According to r2SCAN+rVV10, Sn3In3Tb2 [Pmmm] has a volume of 24.8 Å³ per atom.

At the r2SCAN level, Ta3NaO8 [Ibam] shows a density of 8.71 g/cm³, an energy above competing phases of 7 meV/atom and a cohesive energy of 6.96 eV/atom.